Simulation summary

* rhombohedral Sc₂SbS (R3̄m): DFT (r2SCAN) unit-cell parameter a 3.886 Å, cell length c 19.55 Å, D_calc 4.751 g/cm^3, ⟨d_NN⟩ 2.720 Å, mean Sb–neighbor distance (6 nearest neighbors) 2.889 Å
* trigonal CsAlBiH (P3m1): hybrid DFT (HSE06) unit-cell parameter a 4.564 Å, cell length c 6.744 Å, D_calc 5.048 g/cm^3, ⟨d_NN⟩ 2.242 Å, mean Bi–neighbor distance (3 nearest neighbors) 2.790 Å
* Hf3N (R-3c): DFT (r2SCAN) unit-cell parameter a 5.549 Å, cell length c 15.50 Å, D_calc 13.25 g/cm^3, ⟨d_NN⟩ 2.229 Å, mean Hf–neighbor distance (2 nearest neighbors) 2.229 Å
* Ta₂CSeTe, two-dimensional crystal, 2L, parallel, top-layer Te over bottom-layer C: r²SCAN+D3(BJ) unit-cell parameter a 3.367 Å, ⟨d_NN⟩ 2.431 Å, thickness t measured between outermost atomic centres 15.50 Å, interlayer separation d (center to center) 9.464 Å
* monoclinic Hg₂Mg₄S₂Te₃Se (Cm): hybrid DFT (HSE06) unit-cell parameter a 22.59 Å, b 4.366 Å, cell length c 7.552 Å, D_calc 4.844 g/cm^3, ⟨d_NN⟩ 2.593 Å, angle between the a and c axes of the conventional cell 109.5 °
* trigonal K₆OSe₂ (P3̄m1): DFT (r2SCAN) unit-cell parameter a 7.343 Å, cell length c 5.520 Å, D_calc 2.632 g/cm^3, ⟨d_NN⟩ 2.749 Å, mean Se–neighbor distance (12 nearest neighbors) 3.544 Å
* tetragonal CaPd₂SiP (I4mm): DFT (r2SCAN) unit-cell parameter a 4.138 Å, cell length c 9.908 Å, D_calc 6.107 g/cm^3, ⟨d_NN⟩ 2.492 Å, mean Ca–neighbor distance (16 nearest neighbors) 3.180 Å
* PtPdNiGa (Pmmm): DFT-PBEsol unit-cell parameter a 3.588 Å, b 3.860 Å, cell length c 3.873 Å, D_calc 13.31 g/cm^3, ⟨d_NN⟩ 2.635 Å, mean Ga–neighbor distance (12 nearest neighbors) 2.669 Å